Computed values

DFT-r2SCAN gives monoclinic Sn3Ge5S8 [Cm, no. 8] (Cm order with 12% unlike pairs) (remark: doubtful: it includes the strain energy of another functional's geometry) a ΔHf of -0.23 eV per atom.
DFT-PBEsol predicts that Ti2Au2Al3Ga [Fmmm] has a ΔHf of -0.53 eV per atom.
In the lab, Au2Al (γ) shows a formation enthalpy of -104.7 kJ/mol. RPA@r2SCAN predicts that Au2Al [P63/mmc] has a ΔHf of -0.27 eV per atom.
Experimentally, GaSb (F-43m) has a formation enthalpy of -41.8 kJ/mol (298 K). SG4 predicts that B1 gallium(III) antimonide has a ΔHf of 0.01 eV per atom.
PBEsol+D3(BJ) predicts that NaTlHg2Sb2 [P-3m1] (remark: doubtful: it includes the strain energy of another functional's geometry) has a ΔHf of -0.08 eV per atom.
PET-OMat-S (machine-learned potential) gives rhombohedral Sn7S5Se2 [R-3m, no. 166] a ΔHf of -0.43 eV per atom.
r2SCAN+rVV10 gives WOBr2I2 [P1] a ΔHf of -1.05 eV per atom.
r2SCAN+rVV10 gives monoclinic NaCrHfTe4 [Cm, no. 8] (spins ferromagnetic) (remark: doubtful: it includes the strain energy of another functional's geometry) a ΔHf of -0.81 eV per atom.
DFT (LDA) predicts that Bi2RuScO6 [P4/mmm] (remark: doubtful: it includes the strain energy of another functional's geometry) has a ΔHf of -1.87 eV per atom.
SevenNet-0 (machine-learned potential) predicts that trigonal lanthanum lutetium oxide [P3m1, no. 156] has a ΔHf of -3.51 eV per atom.
DFT-PBEsol gives Sn6GePb5 [P3m1] a ΔHf of 0.20 eV per atom.
MACE-MPA-0 (machine-learned potential) gives trigonal InScAl2N4 [P3m1, no. 156] a ΔHf of -1.06 eV per atom.